compound	system	functional	remark	result
Se in place of Si at the interface of NiSi(001) on Si(001)	1.12×10¹⁴ per cm²	r2SCAN meta-GGA	a nearly equal site gives another shift; the contact is strongly strained; the reference site may not be converged; an idealized interface; this method failed its lab check	segregation energy from bulk Si -1.94 eV; bulk-to-interface segregation energy ΔE_seg (NiSi bulk reference) -1.84 eV; transfer energy from bulk Si to bulk NiSi -0.09 eV
interfacial W_Ni in NiSi(010)/Si(001)	0.84×10¹⁴ cm⁻²	r2SCAN meta-GGA	an idealized interface; this method failed its lab check	bulk-to-interface segregation energy ΔE_seg (NiSi bulk reference) -0.48 eV; change in n-type Schottky barrier height (doped − undoped) 0.03 eV
SiO2/Si(111):In_Si, interface site, graded model	1.95×10¹⁴ cm⁻²	HSE06 hybrid DFT	an idealized interface; this method failed its lab check	segregation energy from bulk Si -0.08 eV; upward shift of the SiO2 band edges relative to silicon caused by the dopant -0.08 eV
interfacial H_i in Si0.5Ge0.5/Si(111)	1.95×10¹⁴ cm⁻²	HSE06 hybrid DFT	the alloy is an ordered stand-in	segregation energy from bulk Si 0.00 eV; bulk-to-interface segregation energy ΔE_seg (Si0.5Ge0.5 bulk reference) -0.01 eV; transfer energy from bulk Si to bulk Si0.5Ge0.5 0.01 eV
Ge in place of Si at the interface of Y3Si5(0001) on Si(111)	1.3×10¹⁴ per cm²	r2SCAN meta-GGA	an idealized interface; this method failed its lab check	segregation energy from bulk Si -0.15 eV; bulk-to-interface segregation energy ΔE_seg (Y3Si5 bulk reference) -0.01 eV; transfer energy from bulk Si to bulk Y3Si5 -0.14 eV; change in n-type Schottky barrier height (doped − undoped) -0.01 eV
W in place of Ti at the interface of TiC(111) on 4H-SiC(0001)	3.05×10¹⁴ per cm²	HSE06 hybrid DFT	an idealized interface; the same calculation in r2SCAN failed its lab check on Si and Ge	bulk-to-interface segregation energy ΔE_seg (TiC bulk reference) -0.26 eV; change in n-type Schottky barrier height (doped − undoped) -0.07 eV
Zn-for-Ga substitution at the Pd/GaAs interface, Pd(001) on GaAs(001)	1.56×10¹⁴ cm⁻²	r2SCAN meta-GGA	the reference site may not be converged; an idealized interface; this method failed its lab check on Si and Ge	bulk-to-interface segregation energy ΔE_seg (GaAs bulk reference) -0.45 eV
tin substituted for germanium or silicon at the interface of Si0.5Ge0.5 grown on Si(110)	1.19×10¹⁴ cm⁻²	r2SCAN meta-GGA	the alloy is an ordered stand-in	segregation energy from bulk Si -0.01 eV; bulk-to-interface segregation energy ΔE_seg (Si0.5Ge0.5 bulk reference) -0.01 eV; transfer energy from bulk Si to bulk Si0.5Ge0.5 0.01 eV; band line-up shift (Si0.5Ge0.5 minus Si) -0.01 eV
Sn in place of Si at the interface of NiSi2(001) on Si(001)	1.69×10¹⁴ per cm²	HSE06 hybrid DFT	an idealized interface; the same calculation in r2SCAN failed its lab check	segregation energy from bulk Si -0.03 eV; bulk-to-interface segregation energy ΔE_seg (NiSi2 bulk reference) -0.72 eV; transfer energy from bulk Si to bulk NiSi2 0.69 eV; change in n-type Schottky barrier height (doped − undoped) -0.03 eV
K as an interstitial at the interface of SiO2 on Si(001), abrupt model	1.69×10¹⁴ per cm²	r2SCAN meta-GGA	a lone dopant may differ; an idealized interface; this method failed its lab check	segregation energy from bulk Si -4.60 eV
As in place of Si at the interface of NiSi2(110) on Si(110)	1.59×10¹⁴ per cm²	r2SCAN meta-GGA	a nearly equal site gives another shift; an idealized interface; this method failed its lab check	segregation energy from bulk Si -0.52 eV; bulk-to-interface segregation energy ΔE_seg (NiSi2 bulk reference) -0.87 eV; transfer energy from bulk Si to bulk NiSi2 0.35 eV; change in n-type Schottky barrier height (doped − undoped) -0.25 eV
interfacial Cl interstitial, WSi2(110) on Si(111)	0.49×10¹⁴ cm⁻²	r2SCAN meta-GGA	another sort of site lies lower; the contact is strongly strained; an idealized interface; this method failed its lab check	segregation energy from bulk Si -1.90 eV; bulk-to-interface segregation energy ΔE_seg (WSi2 bulk reference) -9.32 eV
Sb-doped IrSi(001)/Si(111) interface (Sb on Si site)	1.3×10¹⁴ cm⁻²	HSE06 hybrid DFT	the contact is strongly strained; the reference site may not be converged; an idealized interface; the same calculation in r2SCAN failed its lab check	segregation energy from bulk Si -1.00 eV; bulk-to-interface segregation energy ΔE_seg (IrSi bulk reference) -0.40 eV; transfer energy from bulk Si to bulk IrSi -0.61 eV
Cu_i at the SiO2/4H-SiC(0001) interface	1.74×10¹⁴ cm⁻²	r2SCAN meta-GGA	an idealized interface; this method failed its lab check	impurity segregation energy at the interface with respect to the 4H-SiC bulk -3.21 eV
Sn-for-Ga substitution at the Au/GaAs interface, Au(001) on GaAs(001)	1.56×10¹⁴ cm⁻²	HSE06 hybrid DFT	the reference site may not be converged; a lone dopant may differ; an idealized interface; the same calculation in r2SCAN failed its lab check on Si and Ge	bulk-to-interface segregation energy ΔE_seg (GaAs bulk reference) -1.36 eV
Sc-on-Al or Sc-on-Ga substitutional defect at the interface of Al0.25Ga0.75N on (0001) GaN	2.85×10¹⁴ cm⁻²	r2SCAN meta-GGA	-	bulk-to-interface segregation energy ΔE_seg (GaN bulk reference) -0.03 eV; bulk-to-interface segregation energy ΔE_seg (Al0.25Ga0.75N bulk reference) 0.03 eV; partitioning energy (bulk Al0.25Ga0.75N minus bulk GaN) -0.06 eV; shift of the VBO and CBO (Al0.25Ga0.75N − GaN) 0.00 eV
interfacial Pt_W in WSi2(110)/Si(111)	0.49×10¹⁴ cm⁻²	r2SCAN meta-GGA	another sort of site lies lower; the contact is strongly strained; an idealized interface; this method failed its lab check	bulk-to-interface segregation energy ΔE_seg (WSi2 bulk reference) -1.58 eV
substitutional Al at the SiO2/Si(001) interface, Si site, rough interface model	0.42×10¹⁴ cm⁻²	r2SCAN meta-GGA	a nearly equal site gives another shift; an idealized interface; this method failed its lab check	segregation energy from bulk Si -0.88 eV
O_i at the CoSi2(111)/Si(111) interface, type B	1.95×10¹⁴ cm⁻²	HSE06 hybrid DFT	the contact is strongly strained; an idealized interface; the same calculation in r2SCAN failed its lab check	segregation energy from bulk Si 0.02 eV; bulk-to-interface segregation energy ΔE_seg (CoSi2 bulk reference) -0.97 eV; transfer energy from bulk Si to bulk CoSi2 0.99 eV
beryllium substituted for germanium or silicon at the interface of Si0.5Ge0.5 grown on Si(110)	1.19×10¹⁴ cm⁻²	HSE06 hybrid DFT	the alloy is an ordered stand-in	segregation energy from bulk Si -0.64 eV; bulk-to-interface segregation energy ΔE_seg (Si0.5Ge0.5 bulk reference) 0.08 eV; transfer energy from bulk Si to bulk Si0.5Ge0.5 -0.72 eV
Se in place of Si at the interface of Y3Si5(0001) on Si(111)	0.65×10¹⁴ per cm²	r2SCAN meta-GGA	an idealized interface; this method failed its lab check	segregation energy from bulk Si -1.61 eV; bulk-to-interface segregation energy ΔE_seg (Y3Si5 bulk reference) 1.48 eV; change in n-type Schottky barrier height (doped − undoped) -0.02 eV
Sb in place of Si at the interface of SiO2 on Si(110), abrupt model	0.8×10¹⁴ per cm²	r2SCAN meta-GGA	a nearly equal site gives another shift; an idealized interface; this method failed its lab check	segregation energy from bulk Si 0.02 eV
Sn_Ga at the Pt(110)/β-Ga2O3(100) interface	1.89×10¹⁴ cm⁻²	r2SCAN meta-GGA	the reference site may not be converged; a lone dopant may differ; an idealized interface; this method failed its lab check on Si and Ge	ΔE_seg (bulk β-Ga2O3 → interface) -1.65 eV
N-on-Ge or N-on-Si substitutional defect at the interface of SiO2 on (001) Si0.5Ge0.5	1.62×10¹⁴ cm⁻²	r2SCAN meta-GGA	another sort of site lies lower; a lone dopant may differ; an idealized interface; this method failed its lab check	bulk-to-interface segregation energy ΔE_seg (Si0.5Ge0.5 bulk reference) -1.53 eV; dopant-induced potential step at the SiO2/Si0.5Ge0.5 interface (positive when SiO2 bands rise relative to Si0.5Ge0.5) -0.07 eV
Cu as an interstitial at the interface of In0.5Al0.5P on In0.5Ga0.5P(001)	1.55×10¹⁴ per cm²	r2SCAN meta-GGA	-	bulk-to-interface segregation energy ΔE_seg (In0.5Ga0.5P bulk reference) -0.13 eV; bulk-to-interface segregation energy ΔE_seg (In0.5Al0.5P bulk reference) 0.01 eV; partitioning energy (bulk In0.5Al0.5P minus bulk In0.5Ga0.5P) -0.15 eV
As substituting for Si at the Mo(110)/4H-SiC(0001) interface	0.61×10¹⁴ cm⁻²	r2SCAN meta-GGA	the reference site may not be converged; an idealized interface; this method failed its lab check on Si and Ge	impurity segregation energy at the interface with respect to the 4H-SiC bulk -1.94 eV
Sb in place of Si at the interface of NiSi(100) on Si(111)	1.3×10¹⁴ per cm²	r2SCAN meta-GGA	the contact is strongly strained; the reference site may not be converged; an idealized interface; this method failed its lab check	segregation energy from bulk Si -0.58 eV; bulk-to-interface segregation energy ΔE_seg (NiSi bulk reference) -0.86 eV; transfer energy from bulk Si to bulk NiSi 0.28 eV
interfacial F_i in GaP/Si(001)	1.69×10¹⁴ cm⁻²	HSE06 hybrid DFT	-	segregation energy from bulk Si -0.35 eV; bulk-to-interface segregation energy ΔE_seg (GaP bulk reference) -0.66 eV; transfer energy from bulk Si to bulk GaP 0.31 eV
Tl incorporated on Ge or Si sites at the boundary between the Ge layer and the underlying Si(110)	1.59×10¹⁴ cm⁻²	r2SCAN meta-GGA	-	segregation energy from bulk Si -0.31 eV; segregation energy from bulk Ge 0.04 eV; impurity energy in bulk germanium relative to bulk silicon -0.35 eV
substitutional Sn on the Ge site at the GaAs/Ge(110) interface	1.46×10¹⁴ cm⁻²	r2SCAN meta-GGA	-	segregation energy from bulk Ge -0.10 eV; band line-up shift (GaAs minus Ge) 0.01 eV
Cl_i at the SiO2/4H-SiC(0001) interface	1.74×10¹⁴ cm⁻²	HSE06 hybrid DFT	a nearly equal site gives another shift; an idealized interface; this method failed its lab check	impurity segregation energy at the interface with respect to the 4H-SiC bulk -5.58 eV; dopant-induced potential step at the SiO2/SiC interface (positive when SiO2 bands rise relative to SiC) -0.09 eV
interfacial Li_i in Si0.75Ge0.25/Si(001)	1.69×10¹⁴ cm⁻²	HSE06 hybrid DFT	the alloy is an ordered stand-in	segregation energy from bulk Si -0.07 eV; bulk-to-interface segregation energy ΔE_seg (Si0.75Ge0.25 bulk reference) 0.01 eV; transfer energy from bulk Si to bulk Si0.75Ge0.25 -0.08 eV